Calculated properties

Calculations on the (110) surface of Ti3MoCo2 (Fmm2) (6.4 Å film) with GGA-PBE yield a density of states within about 0.2 eV of the Fermi level of 1.264 states/eV per atom.

Calculations on neutral Al_Cu in Al₂CuSiN₄ (P6̄m2, #187) (periodic cell with 32 atoms) with GGA-PBEsol yield a mean outward shift of the defect site's first shell of neighbours of -0.047 Å and a largest shift of a host atom of 0.503 Å.

Calculations on TaMgN₂ (P4/mmm, #123) with LDA yield a theoretical band gap of 0.00 eV.

With GGA-PBEsol, we obtain for MgCaTe₂ (P3m1, #156) (at a (0001) biaxial strain of +1.2%) a theoretical widest gap near the Fermi level of 2.165 eV and a theoretical gap between filled and empty levels of 2.165 eV.

Calculations on ordered CdSe₀.₅S₀.₅ (P4̄m2, #115) with r²SCAN yield an energy of mixing from CdSe and CdS in the F-43m structure of 5.623 meV/atom.

Calculations on Ga₂In₃ScN₆ (Cm, #8) with GGA-PBE yield a theoretical band gap of 0.72 eV.

Calculations on ZrTe₂ (P3̄m1, #164) with LDA yield a density of states within about 0.2 eV of the Fermi level of 0.341 states/eV per atom and a mean Fermi velocity of 5.466 10⁵ m/s.

Calculations on neutral Va_Ca in Ca₂NF (R3̄m, #166) (periodic cell with 28 atoms) with PBE+D3(BJ) yield a net spin moment of the cell of 2 μB and a largest spin moment on one atom of 0.339 μB.

With GGA-PBEsol, we obtain for the (001) face of AuTeI (P2₁/c, #14) (slab thickness = 7.1 Å) a theoretical smallest direct gap of 1.306 eV. Experiment gives bulk AuTeI (P21/c) an optical gap of 0.9 eV (approximate value, spectral reflectance).

Calculations on the (112̄0) face of NiAs-type CrSb (P6₃/mmc, #194) (slab thickness = 3.9 Å) with GGA-PBEsol yield a surface energy of 1.01 J/m².

Calculations on In₃ZnSe₃S (Pm3̄m, #221) with GGA-PBEsol yield a volume of 22.2 Å³ per atom.

Calculations on WC-type ZrS with r²SCAN yield a theoretical band gap of 0.00 eV. In the lab, ZrS (NaCl type, Fm-3m) shows a band gap of 0 eV (a metal, no gap).

Calculations on the (111) surface of Au3Li (Pm-3m) (6.9 Å film) with GGA-PBE (remark: doubtful) yield a density of states within about 0.2 eV of the Fermi level of 0.430 states/eV per atom.

Calculations on SnTiPbBaO₆ (F4̄3m, #216) with GGA-PBE (remark: doubtful: the cell and its end members may not have kept one structure) yield an energy of mixing from Ba2TiSnO6 and Pb2TiSnO6 in the Fm-3m structure of -0.208 meV/atom.

Calculations on PdCo (R3̄m, #166) with MEAM (force field) yield a volume of 13.2 Å³ per atom.

Calculations on Cs4Au7Sn2 (R-3m) with LAK (remark: doubtful: it includes the strain energy of another functional's geometry) yield an energy of formation of -0.52 eV per atom.